Computed values

CsNaSb$_{2}$S$_{4}$ [#13]; r2SCAN+rVV10; mass per unit volume 3.74 g cm⁻³; cohesive energy (E$_{coh}$) 3.30 eV/atom
Na2Sr2PbO5 [Cm]; DFT (r2SCAN); mass per unit volume 5.68 g cm⁻³; energy relative to competing phases 42 meV per atom; cohesive energy (E$_{coh}$) 4.32 eV/atom
Hg$_{2}$GeSe$_{2}$S$_{2}$ [#4]; DFT (r2SCAN); mass per unit volume 6.44 g cm⁻³; energy relative to competing phases 27 meV per atom; cohesive energy (E$_{coh}$) 2.55 eV/atom
Li$_{2}$MgH$_{4}$ [#65]; DFT (r2SCAN); mass per unit volume 0.99 g cm⁻³; energy relative to competing phases 38 meV per atom
RbIn2Ga2P2 [Immm]; DFT (PBEsol); mass per unit volume 4.53 g cm⁻³; DOS at the Fermi level 0.29 per eV per atom
BaRh$_{2}$C [#123]; DFT (r2SCAN); mass per unit volume 7.25 g cm⁻³; energy relative to competing phases -26 meV per atom; cohesive energy (E$_{coh}$) 5.30 eV/atom; DOS at the Fermi level 0.31 per eV per atom
RbCeNi2As2 [P-3m1]; DFT (r2SCAN); mass per unit volume 6.14 g cm⁻³; energy relative to competing phases 51 meV per atom; cohesive energy (E$_{coh}$) 4.04 eV/atom; DOS at the Fermi level 0.45 per eV per atom
AgInGeSe4 [I-4]; DFT (r2SCAN); mass per unit volume 5.39 g cm⁻³; energy relative to competing phases 22 meV per atom; cohesive energy (E$_{coh}$) 3.18 eV/atom
TcSb [#198]; DFT (r2SCAN); mass per unit volume 10.09 g cm⁻³; cohesive energy (E$_{coh}$) 4.28 eV/atom
Ba2Sb3 [Immm]; r2SCAN+rVV10; mass per unit volume 5.95 g cm⁻³; energy relative to competing phases 39 meV per atom; cohesive energy (E$_{coh}$) 3.59 eV/atom; DOS at the Fermi level 0.41 per eV per atom
Ti3Ag3O [P4/mmm]; DFT (r2SCAN); mass per unit volume 7.60 g cm⁻³; cohesive energy (E$_{coh}$) 4.46 eV/atom; DOS at the Fermi level 0.371 per eV per atom
Zn$_{2}$GaSbO$_{6}$ [#146]; DFT (r2SCAN); mass per unit volume 6.66 g cm⁻³; energy relative to competing phases 42 meV per atom; cohesive energy (E$_{coh}$) 4.25 eV/atom
AgI [#164]; r2SCAN+D4; mass per unit volume 5.99 g cm⁻³; energy relative to competing phases -88 meV per atom; vs observed: AgI (cubic): density = 5.67 g/cm³
NaYHgS3 [P21/m]; r2SCAN+rVV10; mass per unit volume 4.90 g cm⁻³; energy relative to competing phases 61 meV per atom; cohesive energy (E$_{coh}$) 4.03 eV/atom
CsLuCdTe$_{2}$Se [#63]; r2SCAN+rVV10; mass per unit volume 6.20 g cm⁻³; energy relative to competing phases 34 meV per atom; cohesive energy (E$_{coh}$) 3.75 eV/atom
RbNaGe$_{2}$I$_{6}$ [#4]; DFT (r2SCAN); mass per unit volume 4.42 g cm⁻³; energy relative to competing phases 26 meV per atom; cohesive energy (E$_{coh}$) 2.52 eV/atom